First-principles data

Gd11In9Ni4 in Cmmm was studied in r2SCAN (remark: the magnetic order is undecided), where its site magnetic moment (max.) equals 7.44 μ_B, its magnetization equals 0.46 T, its magnitude of the spin polarization at the Fermi level equals 14 % and its magnetic energy difference ΔE = E_other − EFM (lowest-energy other order) equals -5 meV per magnetic atom.
CaGe2Pd5 in Immm was studied in r2SCAN, where its shear modulus equals 44 GPa and its E-modulus equals 117 GPa.